an N vacancy near the interface of Si3N4 on GaN(1-100), 1.6 Å into the GaN from interface 2, at a site bonded to 4 Ga by HISS (remark: one site in one model; a metastable level in HSE06; the same calculation in HSE06 missed its lab check) → transition level above valence band of GaN (+2/+1) 1.11 eV
V_N defect in the interface region of SiO2 on GaN(1-100), 0.5 Å into the GaN from interface 1 by HISS (remark: one site in one model; the defect moves or rebonds away from this site; includes a wider rearrangement of the stack; the same calculation in HSE06 missed its lab check) → transition level above valence band of GaN (+3/+1) 2.12 eV
nitrogen dangling bond with three Ga neighbours plus an added F atom, near the interface of an Al2O3 on GaN(0001) stack, 1.2 Å into the GaN from interface 2, the N face, (000-1), of GaN against Al2O3 by r2SCAN (remark: one site in one model; a lower structure may be missing; the passivant doesn't stay bonded at the defect; the defect moves or rebonds away from this site; its depth differs with its charge; the same calculation in HSE06 missed its lab check) → transition level above valence band of GaN (0/-1) 0.14 eV, transition level above valence band of GaN (-1/-2) 1.15 eV
an N vacancy near the interface of HfO2 on GaN(0001), 1.5 Å into the GaN from interface 1, the Ga face, (0001), of GaN against HfO2, at a site bonded to 4 Ga by HSE06 (remark: one site in one model; one charge is only metastable; not converged with the cell's size; this method missed its lab check) → transition level above valence band of GaN (-1/-2) 3.83 eV, transition level below conduction band of GaN (-1/-2) -0.62 eV, transition level above valence band of amorphous HfO2 (-1/-2) 4.89 eV, transition level below conduction band of amorphous HfO2 (-1/-2) 0.66 eV, transition level above valence band of GaN (-1/-3) 3.79 eV, transition level below conduction band of GaN (-1/-3) -0.58 eV
V_N defect in the interface region of Al2SiO5 on GaN(0001), 6.2 Å into the GaN from interface 2, the N face, (000-1), of GaN against Al2SiO5, at a site bonded to 4 Ga by HISS (remark: one site in one model; a metastable level in HSE06; the same calculation in HSE06 missed its lab check) → transition level above valence band of GaN (+3/+2) 0.88 eV, transition level above valence band of GaN (+2/+1) 0.74 eV